Simulation summary

Cu2NiTeO6 [Ibca, no. 73] | r²SCAN+U | formation energy: -1.1 eV per atom
BaCrF7 [P21/c, no. 14] | r2SCAN | formation energy: -3.0 eV per atom